Crystal  Symmetry  Functional  Result
C<sub>3</sub>H<sub>6</sub>NSb  C2/c  r²SCAN+D3(BJ)  theoretical direct band gap 3.833 eV
CoRh  Pnma  r²SCAN  K<sub>0</sub> 241 GPa